Calculated properties

* Cd3Sn3STe5 (Cm, monoclinic): PET-OMAD-S (machine-learned potential) formation energy -0.30 eV/atom